Calculated properties

## K2SbF5 (potassium pentafluoroantimonate(III)) in Cmcm, (1 3 0) slab, 2 F termination above KSb
DFT-r2SCAN results
mean of the two principal surface stresses (tension positive): 0.0 N/m

## m-zirconia, (1 1 -1) slab, O termination above O and O, from the bulk band edges
DFT-r2SCAN results
ionization potential (IP): 7.1 eV

## KH7C3O3 in C2/m
DFT-HSE06 results
computed monolayer band gap: 4.99 eV

## liberite (lithium beryllium silicate), (0 1 0) slab, O termination above LiBe, O and O
DFT-r2SCAN results
position of filled surface states above the valence band edge: 0.47 eV
surface LUMO depth below the bulk conduction band minimum: 0.63 eV
mean of the two principal surface stresses (tension positive): -0.1 N/m

## Cu3Sb0.625As0.375S4 in I-42m, random alloy
DFT-HSE06 results
gap from the valence-band maximum to the conduction-band edge at zone-boundary k = (0.5, 0.5, 0.5): 0.80 eV

## ordered Hf0.5Zr0.5O2 in Pc, pair made of a substitutional scandium impurity at the hafnium site and a substitutional magnesium impurity at the hafnium site, an ordered alloy
DFT-r2SCAN results
(3−/−) thermodynamic transition level above the valence band edge: 0.81 eV

## Gd0.5Ho1.5Ti2O7 in Fd-3m, random substitutional alloy
DFT-r2SCAN results
volume per atom: 12 A^3/atom

## defect chalcopyrite zinc aluminum telluride, neutral missing aluminum atom, site 2c at 0 0.5 0.25, Al-rich
r2SCAN+rVV10 results
defect formation enthalpy ΔH_f: 2.8 eV